According to DD-RSH-CAM, scandium on the titanium site (Sc_Ti) in anatase TiO2 has a shortest Sc–O separation, defect charge +3 of 1.93 angstrom, an off-center displacement of Sc (charge state +3) of 0.18 angstrom, a shortest Sc–O separation, defect charge +2 of 1.93 angstrom, an off-center displacement of Sc (charge state +2) of 0.30 angstrom, a shortest Sc–O separation, defect charge 0 of 2.03 angstrom and an off-center displacement of Sc (charge state 0) of 0.01 angstrom.